Simulation summary

| Compound | Symmetry | Case | Method | Remark | Result | observed |
|---|---|---|---|---|---|---|
| Ge3Si3N8 | P-6 | - | mBJ | doubtful | reciprocal of the direction-averaged inverse hole effective mass 5.715 m_0 | - |
| GeSn5N8 | F-43m | -1.5% uniaxial strain along [001] | DFT-PBEsol | doubtful | reciprocal of the direction-averaged inverse hole effective mass 0.746 m_0 | - |
| AlB3P4 | P-43m | - | DFT (LDA) | - | reciprocal of the direction-averaged inverse hole effective mass 0.299 m_0 | - |
| InGaAlN3 | Cc | - | DFT (LDA) | doubtful | reciprocal of the direction-averaged inverse hole effective mass 0.424 m_0 | - |
| MgCd2ZnTe4 | Cm | shear strain of +4.5% between the [100] and [010] directions | DFT-PBEsol | - | reciprocal of the direction-averaged inverse hole effective mass 0.222 m_0; elastic strain energy 2.337 meV/atom; τ_shear 0.511 GPa | - |
| Cd3SeTe2 | I-4m2 | ε_[100] = -2.4%, uniaxial | DFT-PBE | - | reciprocal of the direction-averaged inverse hole effective mass 0.109 m_0; elastic strain energy 2.489 meV/atom; axial stress under uniaxial loading (tensile positive) -0.970 GPa | - |
| stannous selenide | Cmcm | ε_[100] = -1.5%, uniaxial | rVV10 | - | reciprocal of the direction-averaged inverse hole effective mass 0.118 m_0; elastic strain energy 1.150 meV/atom; axial stress under uniaxial loading (tensile positive) -0.859 GPa | unstrained SnSe (orthorhombic, Pnma): hole mass 0.15 m_e (density-of-states) |
| In4GeO8 | C2/m | - | DFT-PBE | doubtful | reciprocal of the direction-averaged inverse hole effective mass 4.895 m_0 | - |
| β-trisilicon tetranitride | - | -3% strain along [1-100], no Poisson relaxation | GFN1-xTB (tight binding) | - | reciprocal of the direction-averaged inverse hole effective mass 1.603 m_0; elastic strain energy 10.30 meV/atom; axial stress under uniaxial loading (tensile positive) -9.780 GPa | - |
| SbTiNbO6 | P-1 | - | DFT-r2SCAN | - | reciprocal of the direction-averaged inverse hole effective mass 1.089 m_0 | - |
| LaYAl2O6 | P-3m1 | - | DFT-PBEsol | - | reciprocal of the direction-averaged inverse hole effective mass 1.661 m_0; Voigt–Reuss–Hill shear modulus 64.65 GPa; VRH-averaged elastic modulus E 171.9 GPa; stiffness matrix element C11 210.9 GPa; stiffness matrix element C12 129.2 GPa | - |
| GaCu2InO4 | P-3m1 | - | r2SCAN+D3(BJ) | doubtful | reciprocal of the direction-averaged inverse hole effective mass 3.074 m_0 | - |
| Sr2HfZrO6 | P4mm | - | DFT-PBEsol | doubtful | reciprocal of the direction-averaged inverse hole effective mass 1.343 m_0 | - |
| InGaO3 | Cm | +1.6% uniaxial strain along [001], other dimensions held | DFT-r2SCAN | - | reciprocal of the direction-averaged inverse hole effective mass 2.189 m_0; elastic strain energy 2.733 meV/atom; axial stress under uniaxial loading (tensile positive) 4.473 GPa | - |
| BaPbSn2O6 | P4/mmm | - | DFT-r2SCAN | doubtful | reciprocal of the direction-averaged inverse hole effective mass 1.454 m_0 | - |
| YZnGaO4 | R3m | - | DFT-PBEsol | - | reciprocal of the direction-averaged inverse hole effective mass 1.632 m_0 | - |
| Mn2MgF6 | P-3m1 | - | DFT-PBE | not the ground state; doubtful | reciprocal of the direction-averaged inverse hole effective mass 4.120 m_0 | - |
| YSc2In3N6 | C2/m | biaxially strained by +0.5% in the (010) plane | PW91 | doubtful | reciprocal of the direction-averaged inverse hole effective mass 0.688 m_0 | - |
| In2Ga5P7 | R3m | biaxially strained by -0.75% in the (0001) plane | DFT-PBE | - | reciprocal of the direction-averaged inverse hole effective mass 0.224 m_0; elastic strain energy 1.366 meV/atom; half-trace of the in-plane stress tensor (compression negative) -1.215 GPa | - |
| LiBaBi | P-6m2 | - | PBE+D3 | - | reciprocal of the direction-averaged inverse hole effective mass 0.083 m_0 | - |
| NaLiTaNbO6 | R3 | - | DFT-PBE | - | reciprocal of the direction-averaged inverse hole effective mass 2.436 m_0 | - |
| LaScCu2O4 | C2/m | - | DFT-PBE | doubtful | reciprocal of the direction-averaged inverse hole effective mass 3.784 m_0 | - |
| SnSi2Ge3 | Cm | Cm site ordering | rSCAN | - | reciprocal of the direction-averaged inverse hole effective mass 0.108 m_0 | - |
| AlInO3 | R3c | - | DFT (LDA) | - | reciprocal of the direction-averaged inverse hole effective mass 2.708 m_0 | - |